First-principles data

r2SCAN+rVV10 run on monoclinic Ta2Te6W (space group C2/m) finished: reflectivity for light of wavelength 450 nm = 40 %, reflectivity for light of wavelength 550 nm = 40 %, reflectivity for light of wavelength 633 nm = 39 %, reflectivity for light of wavelength 650 nm = 39 %
r2SCAN+rVV10 run on BaZnOTe (space group P3m1) finished: Vzz at the Ba nucleus = 18.7 ×10²¹ V/m², (Vxx − Vyy)/Vzz at the Ba site = 0.00, absolute value of the nuclear quadrupole coupling constant of barium = 107 MHz, max. NQR freq. (Ba) = 53.4 MHz, Vzz at the Zn nucleus = -7.45 ×10²¹ V/m², (Vxx − Vyy)/Vzz at the Zn site = 0.00
r²SCAN run on tetragonal FeGaTi2 (space group P4/mmm) finished: reflectivity for light of wavelength 450 nm = 50 %, reflectivity for light of wavelength 550 nm = 51 %, reflectivity for light of wavelength 633 nm = 53 %, reflectivity for light of wavelength 650 nm = 53 %
r2SCAN+rVV10 run on monoclinic CdNa2Te4U (space group P2/m) finished: distance to the convex hull = 48 meV per atom, E_coh = 3.38 eV per atom, theoretical density = 6.10 g/cm³, formation energy with SOC = -0.922 eV per atom
r²SCAN run on cubic Co2GaTi (space group Fm-3m) (remark: metallic, and in good metals electrons carry most of the heat) finished: Pugh ratio (K/G) = 1.60, longitudinal sound velocity = 6.38 km/s, sound velocity vT (shear mode) = 3.73 km/s, average sound speed v_avg = 4.13 km/s, ΘD = 533 K, minimum lattice thermal conductivity = 1.4 W/m·K
r2SCAN+U run on KBa2CoO4 (space group I4/mmm) finished: effective mass of electrons = 27.00 mₑ
r²SCAN run on CsIn(SO4)2 (space group P-3) finished: me* (∥ ab) = 0.71 mₑ, electron mass parallel to the c-axis = 1.0 mₑ
r²SCAN run on ZrCuSi (space group I4/mmm) finished: avg. Bader charge (Zr) = 1.43 e, avg. Bader charge (Cu) = -0.32 e, avg. Bader charge (Si) = -1.11 e
r²SCAN run on Y3Pt8Ag (space group R3m) finished: CIELAB lightness L* = 81, redness (a*) = -5, b* value = -2, chroma C* = 5
r²SCAN run on monoclinic La2Sn4Zr3 (space group P2_1/c) finished: avg. Bader charge (La) = 1.33 e, avg. Bader charge (Zr) = 1.17 e, avg. Bader charge (Sn) = -1.54 e
r²SCAN run on PbEu(OH)2Br2 (space group Cm) finished: effective mass of holes in the b direction = 44 mₑ
r2SCAN shifted to the HSE06 gap run on rhombohedral Ac3O8Rb3Zr (space group R-3m) finished: n(0) = 1.82, electronic dielectric constant = 3.31, n at 589 nm = 1.85, birefringence Δn at long wavelengths = 0.099, double refraction for 589 nm light = 0.109, νd = 34